DFT results

Crystal, Symmetry, Theory, Remark, Alloy formation enthalpy from the P4/nmm parent compounds LaOCl and LuOCl [meV atom⁻¹]
Lu3LaO4Cl4, "I4mm, #107", DFT (PBE), doubtful: the cell and its end members may not have kept one structure, 23.20
LuLaO2Cl2, "Imma, #74", SevenNet-l3i5 (machine-learned potential), doubtful: the cell and its end members may not have kept one structure, 20.63
LuLa3O4Cl4, "I4mm, #107", SevenNet-l3i5 (machine-learned potential), doubtful: the cell and its end members may not have kept one structure, 16.03